First-principles data

compound; space group; functional; result
Hf6ZnC4; Cmcm, #63; r2SCAN meta-GGA; "DOS at EF with SOC 0.29 per eV per atom; cohesive energy per atom with spin-orbit coupling (SOC) 7.07 eV/atom"
La3NiSn2; Pnma, #62; r2SCAN meta-GGA; DOS at EF with SOC 0.37 per eV per atom
MgMnPt4Ga2; C2/m, #12; r2SCAN meta-GGA; DOS at EF with SOC 0.30 per eV per atom
RuAuAl2; Cmmm; r2SCAN meta-GGA; DOS at EF with SOC 0.33 per eV per atom
Ir2CuB; Cmcm, #63; r2SCAN meta-GGA; "DOS at EF with SOC 0.61 per eV per atom; cohesive energy per atom with spin-orbit coupling (SOC) 5.84 eV/atom"
PdGaSn; Pnma, #62; r2SCAN meta-GGA; DOS at EF with SOC 0.34 per eV per atom
KEuAg2Te4; P4mm; r2SCAN+rVV10; DOS at EF with SOC 0.53 per eV per atom
Mg3Ag2Au; P-3m1; r2SCAN meta-GGA; DOS at EF with SOC 0.26 per eV per atom
Hf2Ni3CuGa2; P3m1; r2SCAN meta-GGA; DOS at EF with SOC 0.29 per eV per atom
Au13Al2; P-1; r2SCAN meta-GGA; DOS at EF with SOC 0.30 per eV per atom
HfZr2PdCu2Al3; Amm2, #38; r2SCAN meta-GGA; DOS at EF with SOC 0.41 per eV per atom
Ti2NbAu; P4/mmm, #123; r2SCAN meta-GGA; DOS at EF with SOC 1.07 per eV per atom
AmNi2GeP; I4mm, #107; r2SCAN meta-GGA; DOS at EF with SOC 0.81 per eV per atom
Fe2Pd3Au; P4/mmm, #123; r2SCAN meta-GGA; DOS at EF with SOC 0.70 per eV per atom
Nb12IrGa3; Pmmm, #47; r2SCAN meta-GGA; DOS at EF with SOC 0.97 per eV per atom
Rh5Ir6Cu; Immm; r2SCAN meta-GGA; "DOS at EF with SOC 1.16 per eV per atom; cohesive energy per atom with spin-orbit coupling (SOC) 5.69 eV/atom"
Zr3Ir4Ge2Si2; Immm, #71; r2SCAN meta-GGA; DOS at EF with SOC 0.53 per eV per atom
RhPtGe4; C2/c, #15; r2SCAN meta-GGA; DOS at EF with SOC 0.33 per eV per atom
Ag3PuBr2F6; C2/m; r2SCAN meta-GGA; DOS at EF with SOC 0.59 per eV per atom
Mo2Rh3Pt3; P-6m2, #187; r2SCAN meta-GGA; DOS at EF with SOC 1.07 per eV per atom
Y2Ir5ZnB2; P4/mbm; r2SCAN meta-GGA; "DOS at EF with SOC 0.38 per eV per atom; cohesive energy per atom with spin-orbit coupling (SOC) 6.10 eV/atom"
Au2NbGa; P4/mmm, #123; r2SCAN meta-GGA; DOS at EF with SOC 0.45 per eV per atom
Ta2MoRh; P4/mmm, #123; r2SCAN meta-GGA; DOS at EF with SOC 0.64 per eV per atom
BaAg6Sn2; P4/mmm, #123; r2SCAN meta-GGA; DOS at EF with SOC 0.29 per eV per atom
CaAuGa2; Cmcm, #63; r2SCAN meta-GGA; DOS at EF with SOC 0.28 per eV per atom
Ba8Pd4Pt; R-3m, #166; r2SCAN meta-GGA; DOS at EF with SOC 0.45 per eV per atom
Sr2Au5Si3; Ibam; r2SCAN meta-GGA; DOS at EF with SOC 0.35 per eV per atom
Na3ReBr8; C222, #21; r2SCAN+rVV10; DOS at EF with SOC 0.37 per eV per atom
HfRhPdIn; F-43m, #216; r2SCAN meta-GGA; DOS at EF with SOC 0.57 per eV per atom
ordered Hf0.5Ti0.5Cu; Pmmn, #59; r2SCAN meta-GGA; "DOS at EF with SOC 0.52 per eV per atom; cohesive energy per atom with spin-orbit coupling (SOC) 4.72 eV/atom"
Rb2Mn2USe6; C2/m; r2SCAN+rVV10; DOS at EF with SOC 0.32 per eV per atom
MgZrSb2; P-3m1; r2SCAN+rVV10; DOS at EF with SOC 0.32 per eV per atom